First-principles data

M-phase (P21/c) ZrO2 (010) film with 4 layers of metal ions and vacuum on both sides, bare by r2SCAN+rVV10 (remark: not checked against measurements; the film left that phase as it relaxed, and what it became depends on the search; the k-mesh can miss a band edge) -> two-surface average ionization energy (IE) 8.30 eV, Eea averaged over the two sides 4.05 eV, theoretical bandgap (counting any surface states) 4.25 eV
Pca2_1 Hf0.5Zr0.5O2 (101) slab in vacuum (8 cation layers), polar axis c, Hf and Zr in alternate planes, 1×2 cell, with 1 × (F⁻ added on the positive face and O replaced by F on the negative face) per 74 Å² cell by one-shot HSE06 on r2SCAN+rVV10 orbitals and geometries (remark: this method missed its lab check; the k-mesh can miss a band edge) -> depth of the bulk valence band maximum below the vacuum level of the positive polar face 7.85 eV, IE from the bulk valence band edge (P⁻ face) 8.40 eV
a free-standing (-101) film of 8 cation layers cut from monoclinic (P21/c) HfO2, at +1.5% biaxial strain, bare by one-shot HSE06 on r2SCAN+rVV10 orbitals and geometries (remark: this method missed its lab check; the k-mesh can miss a band edge) -> bulk-referenced ionization potential (average of the two surfaces) 7.37 eV